Computed values

optPBE-vdW run on Al1 O4 Os1 in #14 finished: formation energy = -2.00 eV per atom
SOGGA run on Cs1 Ge2 K1 Pd1 in #187, +1% biaxial strain in the (10-10) plane (remark: without LO-TO splitting) finished: highest zone-center phonon = 379 cm⁻¹
LDA run on Al1 Ca1 Mg1 Pt2 in #119 finished: density of states within about 0.2 eV of the Fermi level = 0.400 states/eV per atom
MACE-MPA-0 (machine-learned potential) run on As4 B1 In3 in #25 (remark: without LO-TO splitting) finished: highest zone-center phonon = 442 cm⁻¹
r2SCAN+D3(BJ) run on S8 Sn1 Zr3 in #12 finished: lowest optical phonon at the zone centre (negative if imaginary) = 27.30 cm⁻¹
r2SCAN run on Ir1 Mo1 Ta2 in #123, on the lattice of Ta2MoCo finished: density of states within about 0.2 eV of the Fermi level = 0.560 states/eV per atom, mean Fermi velocity = 5.209 10⁵ m/s
HSE06+D3(BJ) run on In4SeS3 in Cm finished: volume = 26.2 Å³ per atom
LDA+SOC run on As2 Be1 Cs2 K2 in #166 finished: hole mass (harmonic mean over directions) = 1.325 m_e
r2SCAN run on Br1 Cl3 K1 Rb1 Tl2 in #6 finished: formation energy = -1.66 eV per atom
B3LYP run on chalcopyrite silver gallium selenide finished: computed smallest direct gap = 1.471 eV; vs expt.: band gap 1.83 eV (direct)
r2SCAN run on Ag1 Ga1 Ge2 Sr1 in #119 finished: density of states within about 0.2 eV of the Fermi level = 0.238 states/eV per atom, Drude plasma energy (mean over directions) = 3.109 eV, Drude plasma energy (in the basal plane) = 3.075 eV, Drude plasma energy (along c) = 3.175 eV, resistivity times mean free path, ρλ (mean over directions) = 37.13 10⁻¹⁶ Ω m², resistivity times mean free path, ρλ (in the basal plane) = 38.31 10⁻¹⁶ Ω m²
PBEsol run on Co2 Nb1 Zr2 in #71 finished: volume = 16.4 Å³ per atom
PBEsol run on ScAl5N6 in P3m1 finished: static dielectric constant = 9.7
r2SCAN run on Cd3S2Te in R3m finished: density = 5.146 g/cm³, mean distance to the nearest neighbour = 2.591 Å, lattice constant a = 4.319 Å, lattice constant c = 31.70 Å, mean distance from the Cd site to its 4 nearest neighbours = 2.650 Å
PET-OMat-S (machine-learned potential) run on Au4 In3 Sn1 in #229 finished: volume = 21.9 Å³ per atom
WC run on wurtzite-stannite Cu₂CdSiS₄ finished: computed band gap = 1.23 eV; vs expt.: band gap 2.45 eV (wurtz-stannite, 300 K, indirect)